formation of HI* and OH* from H2O* and I* on the Si-terminated (011) facet of MnP-type RhSi (b < a < c setting); harmonic transition-state theory on RPBE//rev-vdW-DF2 (remark: the saddle is mainly another motion than the bond's breaking); log10 of the reverse reaction rate per site in s⁻¹ at unit coverages and 300 °C: 11.7
Ca-doped, O-deficient tetragonal HfO2 (P42/nmc) with Ca on 3.12% of cation sites and compensating vacancies on 1.56% of O sites, clamped to the polar phase's (111) plane at -1% biaxial strain, in its own lowest orientation, one quasi-random Hf31CaO63 cell; GGA-PBEsol (remark: not checked against measurements; the tetragonal cell is distorted, and is tetragonal only on average); shortest lattice parameter of the pseudocubic cell: 5.062 Å; intermediate pseudo-cubic cell parameter: 5.062 Å; length of the longest pseudocubic cell edge: 5.158 Å
AlEt3 adsorbed on amorphous SiO2 with 4.1 Si-CH3 per nm², coverage 0.69 per nm², intact; RPBE-D3//r2SCAN+rVV10 (remark: not checked against measurements; one small patch, and a learned potential made the glass; counts from the monomer, though the vapour can be largely dimers; at best metastable, as a reacted form is lower in r2SCAN+rVV10); adsorption energy (negative if bound): -0.86 eV
S substituting for Al at the metastable form of the coincidence interface of NiAl(110) with N-terminated wurtzite AlN(000-1), substituting for Al 1.5 Å from the interface plane, one solute atom per 0.93 nm², matched at 8:11 surface cells, rotated by 12.4°, AlN strained by 3.7% and -2.7%; r2SCAN meta-GGA (remark: not checked against measurements; an idealized interface, with no sites tried inside the AlN; the clean interface may be only metastable); segregation energy from substitutional solution in the NiAl bulk (negative when the solute is bound): -2.07 eV
aqueous cleavage of the Si-N bond of Si(NH2)2(OH)-NHSiH3 (a cluster model of silicon nitride) by water (helped by NH4⁺), 3 further explicit waters, etchant at 1 mol/L, associative path; PBE0-D3(BJ)/SMD//B3LYP-D4 (remark: this method missed its lab check); free energy of the pre-reaction complex with respect to the isolated reactants at 25 °C: 11.9 kJ/mol; ΔG at 25 °C from the separated reactants to the first transition state (Si–O bond formation with hydrogen transfer): 43.6 kJ/mol; Gibbs free energy at 25 °C of adduct intermediate Int1 referenced to the infinitely separated reactants: -8.7 kJ/mol; relative free energy of the second transition structure (H transfer) at 25 °C, with the sum of the isolated reactants set to zero: 9.7 kJ/mol; relative Gibbs energy of the adduct INT2 (25 °C, separated reactants as zero): -2.0 kJ/mol; ΔG(INT3, adduct) vs. separated reactants at 25 °C: 1.0 kJ/mol
gas-phase ion-pair formation e⁻ + AlMe3(thf) → AlMe2(thf)⁺ + CH3⁻ + e⁻, thf: tetrahydrofuran; PBE0-D3(BJ)//ωB97X-D3(BJ) (remark: not checked against measurements); thermochemical onset at 0 K: 8.13 eV
reaction Mo(C6H6)2* + O* → Mo(C6H6)* + cyclo[CH(O)CHCHCHCHCH]* on Mo(110); harmonic transition-state theory on r2SCAN+rVV10//rev-vdW-DF2 (remark: the same calculation in rev-vdW-DF2 missed its lab check on barriers; the path may rise further; only an estimate, as no saddle converged); lg(kf/s⁻¹) at 200 °C, site-normalised, unit coverages: -0.8; lg(kf/s⁻¹) at 300 °C, site-normalised, unit coverages: 1.4; lg(kf/s⁻¹) at 400 °C, site-normalised, unit coverages: 2.9; log10 of the reverse reaction rate per site in s⁻¹ at unit coverages and 300 °C: -12.3
amorphous GaZnO_x (Ga/Zn = 2/1), H atom (neighbours Ga at 1.62 Å (which has 3 O), Ga at 1.75 Å (4 O); nearest O at 2.53 and 2.58 Å) at an O vacancy holding one H (charge 0; as H on metal; the missing O was bonded to 2 Ga and 1 Zn; nearest metals Ga at 1.6 Å, Ga at 1.8 Å, Zn at 2.1 Å, Ga at 3.2 Å and Ga at 3.3 Å); r2SCAN meta-GGA (remark: a learned potential made the glass; this form is never the stable one in HSE06); atomic s spin population ρs in the PAW sphere: 0.000 electrons
Si(100)-(2×1):Cl with one Cl per dimer atom, reaction Cl* + AsH3 → AsH2* + HCl, 1.18 nm² cell, gas at 10 Pa; transition-state theory on rev-vdW-DF2//r2SCAN+rVV10 (remark: this method missed its lab check on sticking probabilities); Arrhenius activation energy of the reaction from the adsorbed state at 250 °C: 1.06 eV; lg(k/s⁻¹) for the reaction starting from the adsorbed state, 250 °C: 0.4; log10 of the reverse rate constant in s⁻¹ at 250 °C: 8.5; log10 γ (γ = reaction probability per collision) at 250 °C: -13.1
aqueous-phase scission of the Si-C linkage by F⁻ in the Si(CH3)2(OH)-CH3 cluster representing a low-κ organosilicate dielectric, 3 further explicit waters, etchant at 1 mol/L, direct path with no adduct; DLPNO-CCSD(T)/CBS//B3LYP-D4 plus ωB97M-V/SMD solvation (remark: this method missed its lab check); free energy of the pre-reaction complex with respect to the isolated reactants at 25 °C: 28.5 kJ/mol; Gibbs energy of the transition state relative to the separated reactants (Si-F forms, Si-C breaks and H transfer, 25 °C): 173.9 kJ/mol; Gibbs free energy of the product complex relative to the separated reactants at 25 °C: -62.9 kJ/mol
gas-phase reaction ScCp2Me → ScCp2 + Me; r2SCAN-D4//PBE0-D3(BJ) (remark: not checked against measurements); BDE at 298 K: 241.6 kJ/mol
NH2/H-terminated AlN(10-10) (one NH2 on each surface Al, one H on each surface N), gain peak (mostly the symmetric N-H stretch of NH2 bonded to Al and Hf) in the infrared difference spectrum (after less before, reacting groups only, field normal to the surface, 20 cm-1 line width) of the step N-H* + HfCl4 → N-HfCl3* + HCl, 0.9 nm² cell; r2SCAN+rVV10 (remark: not checked against measurements; noisy force constants; the product may have lower forms); ΔIIR gained per cell (equal-height single line): 2.5 km/mol